Task: estimate the GFN1-xTB (tight binding) result for orthorhombic In6P5As in Pmm2, #25.
Answer: bulk modulus B 65 GPa

Q: What does DFT (PBEsol) give for hexagonal ZrMoSi in P-62m, #189?
A: The bulk modulus B is 188 GPa.